Simulation summary

cadmium(II) fluoride (CdF$_{2}$), isolated sheet, bilayer, one layer rotated by 180°, F directly above F by DFT-LDA => valence band maximum below the vacuum level 9.14 eV
MoSTe, isolated sheet by optB88-vdW (remark: doubtful) => EA 3.67 eV
TiTa$_{3}$ [Cmmm] by DFT (PBE) => cell volume per atom 18.0 Å^3/atom
BiSnSbS$_{4}$, isolated sheet, bilayer, parallel stacking, S over S by DFT (PBE) (remark: doubtful) => valence band maximum below the vacuum level 5.78 eV